Simulation summary

We ran r2SCAN on r2SCAN+rVV10 geometries on a freestanding (001)-oriented antipolar Pbca ZrO2 thin film with a thickness of 6 cation layers (Miller indices based on a 10.1 × 5.3 × 5.1 Å unit cell, unpassivated, 2 La_Zr + 1 V_O per 53 Å² cell, La in the first subsurface cation layer) (remark: the same calculation in r2SCAN+rVV10 missed its lab check; the doped film is only metastable with the dopants in the middle) and found that its segregation energy E_seg relative to the centre of the film (negative if favourable) is -0.671 eV per La.